Computed values

IrRuZrSi2 (I-4m2, No. 119) | HSE06 hybrid DFT | density of states within about 0.2 eV of the Fermi level: 0.326 states/eV per atom
Mo3Ta2 (Fmmm, No. 69) | HSEsol | density of states within about 0.2 eV of the Fermi level: 0.468 states/eV per atom